Computed values

When In2MgSeS2Te (P1) is calculated with mBJ (remark: doubtful), the direction-averaged hole mass mh (harmonic mean) is 0.551 m_e.

When Zn2La4SrBaO10 (I422) is calculated with r2SCAN meta-GGA (remark: without LO-TO splitting), the highest phonon wavenumber at q = 0 (without LO–TO splitting) is 633 1/cm.

We ran HSE06 hybrid DFT on Au3Na2KP2 (R-3m) (+4.5% shear strain between [1-100] and [0001]) (remark: without LO-TO splitting) and found that its highest phonon wavenumber at q = 0 (without LO–TO splitting) is 360 1/cm.

When SnNiBaGe2 (I4mm) is calculated with BEEF-vdW, the ΔEf is -0.4 eV/atom.

We ran DFT (PBEsol) on Ti2NAs (R3m) and found that its atomic volume is 13 Å^3/atom.

We ran PET-OMat-S (machine-learned potential) on PdIrY2C (P4/mmm) and found that its second-order elastic constant C44 is 30.14 GPa, its VRH Poisson's ratio is 0.299, its longitudinal wave speed cL in a polycrystal is 4.758 km/s, its transverse sound velocity vt of the polycrystalline aggregate is 2.546 km/s and its Debye temperature from elastic constants is 316.9 K.

We ran r2SCAN meta-GGA on Zr4SiC2S (P-6m2) and found that its ΔEf is -1.2 eV/atom.

When AcCsSe2 (P63/mmc) (+1.6% biaxial strain in the (11-20) plane, other dimensions held) is calculated with DFT (PBEsol), the lowest zone-centre optic mode frequency (negative when imaginary) is 23.14 1/cm, the mean clamped-ion dielectric constant is 5.024 and the mean long-wavelength refractive index is 2.241.

When CoGe (P6/mmm) is calculated with DFT (PBEsol), the DOS within ~0.2 eV of EF is 0.449 states/eV per atom.

When V9TiRe2 (Cmmm) is calculated with DFT (PBEsol), the mean nearest-neighbour (NN) distance of titanium for a coordination number of 8 is 2.618 Å.

When Ga3AlMg2O8 (R-3m) (+1.5% shear strain between [11-20] and [1-100]) is calculated with MS1, the E_strained − E_unstrained is 0.839 meV per atom and the τ is 1.691 GPa.

When RaMg2SeS2 (Immm) is calculated with r2SCAN meta-GGA, the a-axis length is 4.231 Å, the b lattice parameter is 5.326 Å, the unit-cell parameter c is 13.31 Å, the ρ_calc is 4.624 g cm⁻³ and the mean distance to the closest neighbouring atom is 2.669 Å.

We ran HSE06 hybrid DFT on AgSc2Cd (P4/mmm) (on the lattice of CdY2Ag) (remark: without LO-TO splitting) and found that its highest phonon wavenumber at q = 0 (without LO–TO splitting) is 161 1/cm.

When Cr3Si-type V3Ge (-1.5% uniaxial strain along [001]) is calculated with PET-OMAD-S (machine-learned potential) (remark: without LO-TO splitting), the highest phonon wavenumber at q = 0 (without LO–TO splitting) is 280 1/cm.

When Mg5CdZn4Sn2 (I4/mmm) (+2.4% biaxial strain in the (001) plane, other dimensions held) is calculated with DFT (PBEsol), the lowest zone-centre optic mode frequency (negative when imaginary) is 24.18 1/cm.

When PdNb6W (I4/mmm) is calculated with PET-MAD-S 1.6 (machine-learned potential), the ΔEf is 0.0 eV/atom.